We ran r2SCAN on r2SCAN+rVV10 geometries on a surface Mo atom (bonded to H and 10 Mo, and to C of the adsorbate; 0.1 Å above the adsorbate-free surface's top heavy atom; one of 2 alike) beside reacted C2H4 (split into C2H2 (on Mo) and 2 × H (on Mo)) on bare Mo(110) (coverage 0.89 per nm²) (remark: other products may be lower) and found that its Bader atomic charge q(Mo) in the electronic ground state is 0.38 e and its q_Bader(Mo) with the core hole (hole charge included) is -0.07 e.